DFT results

Crystal	Space group	System	Functional	(V − V_0)/V_0 [%]
Mg2TiGeO6	R3	at a pressure of 10 GPa	r2SCAN meta-GGA	-4.776
Ru4GeSi	P-6m2	at 4 GPa	DFT (PBEsol)	-1.513